DFT results

lead phosphate (Pb3(PO4)2) in C2/c
functional: DFT-r2SCAN
RMS atomic displacement (O, a axis, 298 K): 0.141 angstrom
rms displacement of O along the b axis at 298 K: 0.127 angstrom
root mean square atomic displacement (O, ∥ c, 298 K): 0.132 angstrom

Ba3Hf2TiO9 in P-3m1
functional: DFT-r2SCAN
average on-site force constant of Ba: 113 N/m
average on-site force constant of Hf: 355 N/m
average on-site force constant of Ti: 279 N/m
average on-site force constant of O: 164 N/m

Cr4AlB6 MAB phase
functional: DFT-r2SCAN
Cr root mean square displacement (1D RMSD) at 298 K: 0.050 angstrom
Al root mean square displacement (1D RMSD) at 298 K: 0.063 angstrom
B root mean square displacement (1D RMSD) at 298 K: 0.059 angstrom

LaMnTeO6 in C2/c
functional: r2SCAN+U
remark: has imaginary modes
wavenumber of the most imaginary phonon mode: -19 cm^-1
max. phonon frequency: 742 cm^-1
highest long-wavelength LO phonon frequency ωLO: 741 cm^-1